Calculated properties

## CaZnSn (space group P6₃mc, #186)
DFT (r2SCAN) results
calculated bandgap energy: 0.00 eV

## defect chalcopyrite zinc selenogallate
DFT (r2SCAN) results
calculated bandgap energy: 2.04 eV
measured: band gap 2.2 eV (defect chalcopyrite, 298 K, approximate)